r²SCAN gives Sr7HfN6 (space group Pbcn) an atomic volume of 20 Å³ per atom.

HSE predicts that BaZnBe2O4 (space group P-62c) has a ΔH_f of -2.4 eV per atom.

the study of doping limits (r2SCAN, against HSE06's band edges) predicts that Ca3GaN3 (space group P63/m) has an n-type doping limit below the conduction band minimum of -1.15 eV and a p-type dopability limit above the valence band edge of 0.85 eV.

r2SCAN+rVV10 predicts that gugiaite (Ca2BeSi2O7) has a D_calc of 3.15 g/cm3, a ΔE vs. competing phases of -17 meV/atom and a cohesive energy E_c of 6.44 eV per atom. As measured, it has a density of 3.113 g/cm³ (gugiaite).